Computed values

Ga3ScO6 in R3, on the lattice of Ga3AlO6 | PBE | average nearest-neighbor distance: 1.917 Å | avg. NN distance at the Sc site (6 neighbors): 2.081 Å
Sn$_{2}$Co$_{2}$MgS$_{2}$ in C2/m | PBE | electronic density of states near the Fermi level (within about 0.2 eV): 0.483 states/eV per atom | spin polarization ratio near the Fermi energy: 5.71 % | largest local magnetic moment (spin contribution): 0.476 Bohr magnetons